Calculated properties

crystal	symmetry	theory	R(450 nm) [%]	R(550 nm) [%]	R(633 nm) [%]	R(650 nm) [%]
AuCuHf	P4/mmm, No. 123	DFT-r2SCAN	48	50	51	50